Computed values

Q: What does HLE16 give for the Sr_i^0 defect in tetragonal strontium metatantalate (SrTa2O6) in P4/mmm, no. 123 (36-atom cell) (remark: doubtful)?
A: The total magnetic moment per cell is 0.355 μ_B and the largest local spin magnetic moment μ_spin is 0.048 μ_B.

Q: What does DFT-r2SCAN give for the Mn_Al defect (site 2 of 3) in monoclinic Al3 Ga4 N7 in Cm, no. 8 (16.7% Mn)?
A: The total magnetic moment per cell is 4 μ_B and the largest local spin magnetic moment μ_spin is 3.327 μ_B.

Task: estimate the DFT-r2SCAN result for the As_Se defect (next to 1 Be) in monoclinic Be1 Mg1 Se2 in Cm, no. 8 (1 in 24).
Answer: total magnetic moment per cell 1 μ_B and largest local spin magnetic moment μ_spin 0.296 μ_B

Q: What does mBEEF give for the W_Sb defect (5-fold site) in stibnite (diantimony trisulfide) (1 in 16)?
A: The total magnetic moment per cell is 3 μ_B and the largest local spin magnetic moment μ_spin is 1.933 μ_B.

Task: estimate the DFT-r2SCAN result for Ce substituting for Ca in CaF2 in Pnma (1 in 8).
Answer: total magnetic moment per cell 2 μ_B and largest local spin magnetic moment μ_spin 1.585 μ_B

Q: What does r2SCAN+rVV10 give for the Zn_Si defect in eulytite (bismuth orthosilicate) (1 in 6)?
A: The total magnetic moment per cell is 2 μ_B and the largest local spin magnetic moment μ_spin is 0.155 μ_B.

Task: estimate the DFT-PBEsol result for the Se_Cl defect (next to 6 Cs) in orthorhombic Ag2 Br2 Cl3 Cs3 in Fmmm, no. 69 (1 in 9).
Answer: total magnetic moment per cell 0.908 μ_B and largest local spin magnetic moment μ_spin 0.698 μ_B

Task: estimate the r2SCAN+D3(BJ)-ATM result for Ta substituting for Hf in HfTi3Si2C6 in P3m1 (1 in 4).
Answer: total magnetic moment per cell 1 μ_B and largest local spin magnetic moment μ_spin 0.055 μ_B

Task: estimate the BEEF-vdW result for the V_Sn^0 defect in tetragonal Hf1 O4 Sn1 in I-4m2, no. 119 (30-atom cell).
Answer: total magnetic moment per cell 4 μ_B and largest local spin magnetic moment μ_spin 0.583 μ_B

Task: estimate the rVV10 result for the Bi_Te defect in orthorhombic Se3 Te1 Zn4 in Pmm2, no. 25 (1 in 4) (remark: doubtful: the moment doesn't fit the electron count, so bands are partly filled on this k-mesh).
Answer: total magnetic moment per cell 0.556 μ_B and largest local spin magnetic moment μ_spin 0.101 μ_B

Q: What does DFT-HSE06 give for Cd substituting for Ag in KAg3ZrSe4 in P-43m (8.33% Cd) (remark: doubtful)?
A: The total magnetic moment per cell is 1 μ_B and the largest local spin magnetic moment μ_spin is 0.085 μ_B.

Task: estimate the DFT-HSE06 result for the As_O defect (site 2 of 2) in paramelaconite (Cu4O3) (16.7% As) (remark: doubtful).
Answer: total magnetic moment per cell 1 μ_B and largest local spin magnetic moment μ_spin 0.697 μ_B

Task: estimate the r2SCAN+D3(BJ) result for Mg substituting for Sn in chalcopyrite ZnSnP2 in I-42d (1 in 10) (remark: doubtful: the moment doesn't fit the electron count, so bands are partly filled on this k-mesh).
Answer: total magnetic moment per cell 0.841 μ_B and largest local spin magnetic moment μ_spin 0.050 μ_B

Task: estimate the WC result for the V_Sr^0 defect in trigonal Ga3 Ge2 O14 Sr3 Ta1 in P321, no. 150 (46-atom cell).
Answer: total magnetic moment per cell 2 μ_B and largest local spin magnetic moment μ_spin 0.402 μ_B

Q: What does DFT-r2SCAN give for a neutral Ga vacancy (site 2 of 2) in HgGa2S2Se2 in C2 (35-atom cell)?
A: The total magnetic moment per cell is 1 μ_B and the largest local spin magnetic moment μ_spin is 0.325 μ_B.

Task: estimate the optPBE-vdW result for the Mn_Ni defect in double perovskite Ca2NiWO6 (1 in 4) (remark: doubtful: the moment doesn't fit the electron count, so bands are partly filled on this k-mesh).
Answer: total magnetic moment per cell 10.86 μ_B and largest local spin magnetic moment μ_spin 4.271 μ_B

Q: What does DFT-r2SCAN give for the V_Br^0 defect (site 2 of 2) in rhombohedral Br12 Ni1 Sc7 in R-3, no. 148 (40-atom cell) (remark: doubtful)?
A: The total magnetic moment per cell is 3 μ_B.

Task: estimate the BEEF-vdW result for the Ga_Ti defect in cubic Ba2 O6 Ti1 Zr1 in Fm-3m, no. 225 (1 in 4) (remark: doubtful).
Answer: total magnetic moment per cell 0.002 μ_B and largest local spin magnetic moment μ_spin 0.000 μ_B

Task: estimate the DFT-r2SCAN result for the V_H^0 defect (site 2 of 3) in triclinic H3 Li1 O6 Se2 in P1, no. 1 (72-atom cell).
Answer: total magnetic moment per cell 1 μ_B and largest local spin magnetic moment μ_spin 0.298 μ_B

Task: estimate the TASK result for the Ag_Cu defect in elpasolite Rb2NaCuF6 (1 in 4).
Answer: total magnetic moment per cell 4 μ_B and largest local spin magnetic moment μ_spin 1.142 μ_B

Q: What does r2SCAN+D3(BJ)-ATM give for the Cl_I defect (site 3 of 3) in orthorhombic Br1 I5 Ti2 in Amm2, no. 38 (1 in 20)?
A: The total magnetic moment per cell is 8 μ_B and the largest local spin magnetic moment μ_spin is 0.934 μ_B.

Q: What does DFT-r2SCAN give for the Nb_In defect in tetragonal AISe (1 in 8)?
A: The total magnetic moment per cell is 1.926 μ_B and the largest local spin magnetic moment μ_spin is 1.259 μ_B.

Task: estimate the DFT-PBEsol result for P substituting for O (site 2 of 3) in Cs3HSe2O8 in C2/m (12.5% P).
Answer: total magnetic moment per cell 1 μ_B

Task: estimate the DFT-PBEsol result for the Cr_Al defect in tetragonal magnesium aluminium oxide (MgAl2O4) in I4_1/amd, no. 141 (1 in 8).
Answer: total magnetic moment per cell 3 μ_B and largest local spin magnetic moment μ_spin 2.798 μ_B

Q: What does r2SCAN+D4 give for the V_P^0 defect in monoclinic B1 F1 K1 O4 P1 in Cc, no. 9 (48-atom cell)?
A: The total magnetic moment per cell is 1 μ_B and the largest local spin magnetic moment μ_spin is 0.639 μ_B.

Q: What does DFT-r2SCAN give for the Nb_Ti defect in anatase (titanium(IV) oxide) (under -1% of biaxial strain in the (001) plane, 25% Nb) (remark: doubtful)?
A: The total magnetic moment per cell is 0.029 μ_B and the largest local spin magnetic moment μ_spin is 0.014 μ_B.

Task: estimate the DFT-r2SCAN result for the V_N^0 defect (site 2 of 5) in rhombohedral Al3 B2 N5 in R3m, no. 160 (40-atom cell) (remark: doubtful).
Answer: total magnetic moment per cell 0.125 μ_B and largest local spin magnetic moment μ_spin 0.012 μ_B

Task: estimate the DFT-HSE06 result for Te substituting for Sb in SrMn2Sb2 in P-3m1 (1 in 12) (remark: doubtful).
Answer: total magnetic moment per cell 0.500 μ_B and largest local spin magnetic moment μ_spin 4.429 μ_B

Q: What does r2SCAN+rVV10 give for a neutral F vacancy in Rb2ReFCl5 in I4mm (36-atom cell)?
A: The total magnetic moment per cell is 13 μ_B.

Q: What does DFT (LDA) give for the C_N^0 defect in triclinic C4 Hg1 N4 S4 Zn1 in P1, no. 1 (28-atom cell)?
A: The total magnetic moment per cell is 1 μ_B and the largest local spin magnetic moment μ_spin is 0.420 μ_B.

Task: estimate the DFT (LDA) result for the Sn_Sb defect in tetragonal Sb1 Sr2 in I4/mmm, no. 139 (1 in 10).
Answer: total magnetic moment per cell 1 μ_B and largest local spin magnetic moment μ_spin 0.033 μ_B

Q: What does DFT-PBEsol give for a neutral In vacancy in In3GaAl2N6 in R3 (24-atom cell)?
A: The total magnetic moment per cell is 3 μ_B and the largest local spin magnetic moment μ_spin is 0.578 μ_B.